harmonic transition-state theory on r2SCAN+rVV10//rev-vdW-DF2 gives the reaction Si2H6* → 2 SiH3* on Si-terminated NbSi2(10-12) precovered with 5.2 I per nm² (1.53 nm² cell) (remark: the same calculation in rev-vdW-DF2 missed its lab check on clean surfaces' barriers; the layer rearranges into a higher form than its reference, and a lower one may exist; any barrier to entering the layer is left out; no saddle, and the path may rise further) a log10 of the probability of reaction per impinging gas molecule at 300 °C, provided the layer does not block it of -16.5.

rev-vdW-DF2 predicts that a 5-layer stack of MoSe2 in AbA BcB CaC AbA CaC stacking (sites lettered from the bottom, anions in capitals) (remark: not checked against measurements; sensitive to the choice of valence shells) has a van der Waals gap between the facing atomic planes of layers 1 and 2 from the bottom of 3.154 Å, a van der Waals gap between the facing atomic planes of layers 2 and 3 from the bottom of 3.154 Å, a van der Waals gap between the facing atomic planes of layers 3 and 4 from the bottom of 3.154 Å and a van der Waals gap between the facing atomic planes of layers 4 and 5 from the bottom of 3.153 Å.

RPBE//rev-vdW-DF2 gives SiH₃CH₃* splitting into CH₃* and SiH₃* on the (112) facet of tetragonal MoSi₂, Si-terminated, with 1.8 C₆H₆ per nm² preadsorbed (1.65 nm² surface supercell) (remark: an adsorbed state may be short-lived) an Ea of the reverse step, with the products adsorbed apart as the reference of 2.35 eV.

LAK on r2SCAN geometries predicts that an O atom (bonded to 3 Ga; 3.43 Å from the defect) at interstitial H (charge -1; as a hydroxyl; nearest metals Ga at 2.5 Å, Ga at 2.8 Å, Ga at 2.8 Å, Ga at 2.8 Å and Zn at 3.2 Å) in amorphous GaZnO_x (Ga/Zn = 5/1) (remark: such values missed their lab check; a learned potential made the glass; metals trap two of the electrons) has a ¹⁷O quadrupole coupling C_Q (eQV_zz/h) of 3.72 MHz.